GGA-PBEsol gives Al2Ga2P2NSb (Pmm2) a density of states N(E) averaged over approximately E_F ± 0.2 eV of 0.114 states/eV per atom.

r²SCAN gives InGa2N2As (Imm2, #44) (-0.75% equibiaxial strain in (001)) a density of states N(E) averaged over approximately E_F ± 0.2 eV of 0.108 states/eV per atom, a strain energy per atom of 0.872 meV/atom and a ⟨σ_∥⟩ (tension positive) of -1.132 GPa.

HSE predicts that phi-AgIn2 (I4/mcm, #140) (-1% equibiaxial strain in (001)) has a density of states N(E) averaged over approximately E_F ± 0.2 eV of 0.343 states/eV per atom and a ⟨σ_∥⟩ (tension positive) of -0.512 GPa.

BEEF-vdW gives MgLa4Ga (P4/mmm, #123) (remark: doubtful) a density of states N(E) averaged over approximately E_F ± 0.2 eV of 1.448 states/eV per atom.

r²SCAN gives AuAl (Pm-3m, #221) (cell parameters taken from PdAl) a density of states N(E) averaged over approximately E_F ± 0.2 eV of 0.246 states/eV per atom and an avg. Fermi velocity v_F of 12.04 10⁵ m/s.

GGA-PBEsol gives Hf2Ru6B (Fm-3m, #225) a density of states N(E) averaged over approximately E_F ± 0.2 eV of 1.204 states/eV per atom, a modulus of rigidity (Hill average) of 106.6 GPa, a Young's modulus E in the Hill approximation of 282.0 GPa, a c11 of 375.1 GPa, a c12 of 209.0 GPa and a c44 of 126.0 GPa.

GGA-PBEsol gives NbRh (P4/mmm) (+1.6% biaxial strain in the (100) plane, other dimensions held) a density of states N(E) averaged over approximately E_F ± 0.2 eV of 0.848 states/eV per atom, an avg. Fermi velocity v_F of 5.949 10⁵ m/s, a strain energy per atom of 13.41 meV/atom and a ⟨σ_∥⟩ (tension positive) of 8.497 GPa.

HSE gives Zn2CuAs (Fm-3m, #225) a density of states N(E) averaged over approximately E_F ± 0.2 eV of 0.220 states/eV per atom and an avg. Fermi velocity v_F of 8.393 10⁵ m/s.

GGA-PBEsol predicts that ScTi2N3 (P-3m1) (on the lattice of ScHf2N3) has a density of states N(E) averaged over approximately E_F ± 0.2 eV of 0.381 states/eV per atom, a Drude plasma energy ħω_p averaged over directions of 4.493 eV, an in-plane Drude plasma frequency of 5.006 eV, a bare c-axis plasma frequency ω_p,c of 3.231 eV, a product of resistivity and electron mean free path, averaged over directions of 12.67 10⁻¹⁶ Ω m² and an in-plane ρλ product of 10.27 10⁻¹⁶ Ω m².

optB86b-vdW gives C11b Cr2Al a density of states N(E) averaged over approximately E_F ± 0.2 eV of 0.865 states/eV per atom and an avg. Fermi velocity v_F of 2.701 10⁵ m/s.

WC predicts that La2ScAg3 (P4/mmm, #123) (cell parameters taken from Ca2ScAg3) has a density of states N(E) averaged over approximately E_F ± 0.2 eV of 1.029 states/eV per atom.

HISS+SOC gives Ta2Ru3In (P4/mmm, #123) a density of states N(E) averaged over approximately E_F ± 0.2 eV of 0.449 states/eV per atom.

AM05 predicts that In3SbS3 (Cm) has a density of states N(E) averaged over approximately E_F ± 0.2 eV of 0.037 states/eV per atom.

rMS-RPBEl predicts that RhAuSn2 (P-3m1, #164) has a density of states N(E) averaged over approximately E_F ± 0.2 eV of 0.422 states/eV per atom.

OFR2 gives InVSe2 (P-6m2, #187) (sheared by +1.5% between the [0001] and [1-100] axes) a density of states N(E) averaged over approximately E_F ± 0.2 eV of 0.545 states/eV per atom, an avg. Fermi velocity v_F of 3.468 10⁵ m/s, a strain energy per atom of 0.201 meV/atom and a shear component of the stress tensor of 0.187 GPa.

r²SCAN gives LaRu2Si2B (P4/mmm, #123) (cell parameters taken from LaRu2Al2B) a density of states N(E) averaged over approximately E_F ± 0.2 eV of 0.425 states/eV per atom, a Drude plasma energy ħω_p averaged over directions of 3.884 eV, an in-plane Drude plasma frequency of 3.478 eV, a bare c-axis plasma frequency ω_p,c of 4.590 eV, a product of resistivity and electron mean free path, averaged over directions of 17.42 10⁻¹⁶ Ω m² and an in-plane ρλ product of 20.87 10⁻¹⁶ Ω m².

WC predicts that Pd3Zn (Pm-3m, #221) (ε_biax = +1.5% in the (001) plane, all other strains zero) has a density of states N(E) averaged over approximately E_F ± 0.2 eV of 1.060 states/eV per atom, an avg. Fermi velocity v_F of 3.475 10⁵ m/s, a strain energy per atom of 7.890 meV/atom and a ⟨σ_∥⟩ (tension positive) of 5.228 GPa.

HSE predicts that V2PdN (R-3m, #166) has a density of states N(E) averaged over approximately E_F ± 0.2 eV of 0.605 states/eV per atom and an avg. Fermi velocity v_F of 4.594 10⁵ m/s.

r²SCAN+SOC predicts that CaZn2GaAl (I-4m2, #119) has a density of states N(E) averaged over approximately E_F ± 0.2 eV of 0.324 states/eV per atom.

HSEsol+SOC predicts that CaCd2Ag2 (I4/mmm, #139) has a density of states N(E) averaged over approximately E_F ± 0.2 eV of 0.400 states/eV per atom.

OFR2 gives Ti2TaSn (Ama2, #40) a density of states N(E) averaged over approximately E_F ± 0.2 eV of 1.459 states/eV per atom.

WC gives HfZrSnC (P-3m1, #164) a density of states N(E) averaged over approximately E_F ± 0.2 eV of 0.386 states/eV per atom.

HSE predicts that BaSrAu2Ga2Sn4 (Amm2, #38) (remark: doubtful) has a density of states N(E) averaged over approximately E_F ± 0.2 eV of 0.270 states/eV per atom.

optB88-vdW gives Zr2Se (P63/mmc) a density of states N(E) averaged over approximately E_F ± 0.2 eV of 0.516 states/eV per atom.